| compound | case | method | remark | ¹⁷⁷Hf isotropic hyperfine parameter a_iso [MHz] | ¹⁷⁷Hf anisotropic hyperfine parameter b (A∥ = a + 2b) [MHz] |
|---|---|---|---|---|---|
| monoclinic HfO2 | Pd(Hf) center, charge +1, spin 1/2, about C1 symmetry, nucleus: Hf with 7 O at 2.03 to 2.33 Å, 2.33 Å from the atom with the most spin | DD-PBE0 on HSE06 geometries | hardly checked against measurements for such a metal; the isotropic part lacks core polarization | -12.2 | -0.58 |